Calculated properties

When the bimolecular gas-phase exchange PtCl₂(CO)₂ + SiH₂I₂ → PtClI(CO)₂ + SiH₂ClI is calculated with ωB97X-D3(BJ), the length of the newly formed Pt–I bond in the first product is 2.57 Å, the first-product Mayer bond order for the newly created Pt–I bond is 0.82, the Pt Hirshfeld charge (first product) is 0.28 e, the length of the new silicon–chlorine bond in the second reaction product is 2.04 Å, the Mayer bond order of the new Si-Cl bond in the second product is 1.18 and the Hirshfeld charge at the Si center of the second product is 0.30 e.
When the gas-phase protolysis Pt(acac)2 + HI → Pt(acac)I + Hacac (Hacac: acetylacetone (enol), acac: acetylacetonate) is calculated with ωB97X-D3(BJ), the length of the newly formed Pt–I bond in the first product is 2.49 Å, the first-product Mayer bond order for the newly created Pt–I bond is 1.05, the Pt Hirshfeld charge (first product) is 0.19 e, the length of the new hydrogen–oxygen bond in the second reaction product is 1.01 Å and the Mayer bond order of the new H-O bond in the second product is 0.86.